compound & system & functional & length of the new Sb-Ge bond in the product [Å] & length of the new H-Sn bond in the product [Å] \\
\hline
clean Ge(001)-2x1 & reaction SbH3(g) → SbH2* + H* (dissociative adsorption; SbH2 goes to the Ge atom and H to the Sn atom) at the two atoms of one dimer (bare Ge and bare Sn), 2.56 nm² slab cell & r²SCAN+rVV10 & 2.64 & 1.72 \\